With SevenNet-l3i5 (machine-learned potential), we obtain for monoclinic PtPd5Sc2Si (Cm) a bulk modulus B0 of 134 GPa.
Calculations on Rb3OI (P63/mmc) with HSE06 yield a volume of 38.2 Å³ per atom.